Simulation summary

crystal	space group	case	theory	remark	result
isolated neutral Pd–Pt atom pair	-	lowest electronic state found, relative to the separate atoms	scalar-relativistic r²SCAN	not checked against measurements; lacks spin-orbit coupling, which matters here	interaction energy (1.1 Å apart) 164.9 eV; interaction energy (1.2 Å apart) 104.4 eV; interaction energy (1.3 Å apart) 65.80 eV; interaction energy (1.4 Å apart) 40.96 eV; interaction energy (1.5 Å apart) 24.78 eV; interaction energy (1.6 Å apart) 14.39 eV
aqueous ligand substitution [Ge(OH)$_4$] + H⁺ + Cl⁻ → [GeCl(OH)$_3$] + H$_2$O	-	-	DLPNO-CCSD(T)/CBS//B3LYP-D4 plus ωB97M-V/SMD solvation with no outer waters and a literature proton hydration energy	not checked against measurements, and ωB97M-V/SMD's mean absolute error on binding constants is 8.1 log units	log10 of the equilibrium constant at 25 °C 5.8
zinc-blende indium(III) phosphide	-	P vacancy defect, net spin 0 μB at charge +1 and 1 μB at charge 0	r²SCAN	one charge is never the lowest (negative U); such values missed their lab check	relaxation energy (charge +1, from the geometry of charge 0) 0.46 eV; relaxation energy (charge 0, from the geometry of charge +1) 0.45 eV
wurtzite GaN with Mg on 25% of the cation sites and Nb on 12.5% of the cation sites	-	stress-free, one quasi-random Ga30Mg12Nb6N48 cell	HSE06	not checked against measurements	longitudinal sound speed along c at open circuit 7.24 km/s
amorphous In-Ga-Zn oxide (In:Ga:Zn = 1:1:4)	-	O atom (bonded to 1 Ga and 2 Zn; 3.56 Å from the defect) at interstitial H (charge +1; as a hydroxyl; nearest metals Ga at 2.4 Å, Zn at 2.6 Å, In at 2.6 Å, Ga at 3.1 Å and Ga at 3.5 Å)	LAK on r²SCAN geometries	such values missed their lab check; a learned potential made the glass	quadrupole coupling C_Q of ¹⁷O 4.70 MHz
HfSiO$_4$ (hafnium orthosilicate)	I4$_1$/amd	defect pair of an O vacancy defect and substitutional N on the O site, charge -1, atom: N with 1 Si at 1.67 Å and 2 Hf at 2.03 to 2.11 Å, part of the defect	r²SCAN	-	Bader charge of N (ground state) -1.91 e
amorphous InGaZnO_x (In/Ga/Zn molar ratio 2/3/1)	-	In atom (bonded to 6 O at 2.07 to 2.29 Å), defect-free, quenched sample 1	r²SCAN with semicore states	such values missed their lab check, which had only other elements; a learned potential made the glass	quadrupole coupling C_Q of ¹¹⁵In 115 MHz
gas-phase reaction MoO(OtBu)4 → MoO(OtBu)3 + OtBu	-	-	a collision-limit estimate on ωB97M(2)//PBE0-D3(BJ)	not checked against measurements	log10 of an upper bound on the high-pressure rate constant in s⁻¹ (200 °C) -7.5; log10 of an upper bound on the high-pressure rate constant in s⁻¹ (300 °C) -2.5; log10 of an upper bound on the high-pressure rate constant in s⁻¹ (400 °C) 1.1
OH-terminated amorphous HfO$_2$ (6.7 OH nm⁻²)	-	dimethylbis(methylcyclopentadienyl)hafnium adsorbed on a full inhibitor layer of (dimethylamino)trimethylsilane (bound by SiMe3(NMe2) + H* → SiC3H9* + C2H7N; 2.5 per nm²), less one molecule per cell,, 1.19 nm² cell	transition-state theory on rev-vdW-DF2//r²SCAN+rVV10	not checked against measurements; one patch of a glass that a learned potential made; with estimated vibrations	Arrhenius activation energy of molecular desorption (250 °C) 0.78 eV; log10 of the rate constant of molecular desorption in s⁻¹ (150 °C) 9.1; log10 of the rate constant of molecular desorption in s⁻¹ (250 °C) 10.9; log10 of the rate constant of molecular desorption in s⁻¹ (350 °C) 12.1
ion-pair production in the gas phase (e + SnOF → SnF⁺ + O⁻ + e)	-	-	CCSD(T)//ωB97X-D3(BJ)	not checked against measurements	thermochemical threshold energy at 0 K 9.25 eV
bare Ru(0001) versus β-Si3N4(0001) with 6.0 OH and 6.0 NH per nm²	-	initial uptake of bis(ethylcyclopentadienyl)ruthenium after the inhibitor butanal (100 Pa; a layer with a one-molecule gap in each cell wherever it stays), precursor at 10 Pa	transition-state theory on rev-vdW-DF2//r²SCAN+rVV10 (no better than guessing on published processes)	this method missed its lab check on sticking probabilities; first steps on ideal surfaces, not a film's selectivity; the slab has a lower form; this approach missed its lab check on selectivity; uptake on Ru(0001) may be too high	log10 of the uptake rate on Ru(0001) over that on hydroxylated Si3N4 (150 °C) 22.0; log10 of the uptake rate on Ru(0001) over that on hydroxylated Si3N4 (250 °C) 17.1; log10 of the uptake rate on Ru(0001) over that on hydroxylated Si3N4 (350 °C) 13.4
amorphous InGaZnO$_4$ generated with a cooling rate of 270 K/ps	-	O atom (bonded to 1 Ga and 3 Zn at 1.91 to 2.12 Å), defect-free, quenched sample 2	r²SCAN	such values missed their lab check; a learned potential made the glass	quadrupole coupling C_Q of ¹⁷O 2.94 MHz; field-gradient asymmetry η 0.80